Computed values

1. bare TiN(100) versus amorphous Si3N4 with 4.3 NH2 and 4.3 NH per nm², initial uptake of tricarbonyl(trimethylenemethane)ruthenium after the inhibitor methanethiol (100 Pa; a full layer wherever it stays), precursor at 10 Pa: transition-state theory on rev-vdW-DF2//r²SCAN+rVV10 (no better than guessing on published processes) (remark: this method missed its lab check on sticking probabilities; first steps on ideal surfaces, not a film's selectivity; one patch of a glass that a learned potential made; the limits are for a further step that takes 1 s or no time; the slab has a lower form; this approach missed its lab check on selectivity; uptake on TiN(100) is rough) lower bound on log₁₀(r_TiN(100)/r_Si<sub>3</sub>N<sub>4</sub>) at 150 °C -15.4, lower bound on log₁₀(r_TiN(100)/r_Si<sub>3</sub>N<sub>4</sub>) at 250 °C -12.8, lower bound on log₁₀(r_TiN(100)/r_Si<sub>3</sub>N<sub>4</sub>) at 350 °C -11.0, upper limit of lg(R_TiN(100)/R_Si<sub>3</sub>N<sub>4</sub>) at T = 150 °C -7.1, upper limit of lg(R_TiN(100)/R_Si<sub>3</sub>N<sub>4</sub>) at T = 250 °C -4.8, upper limit of lg(R_TiN(100)/R_Si<sub>3</sub>N<sub>4</sub>) at T = 350 °C -4.4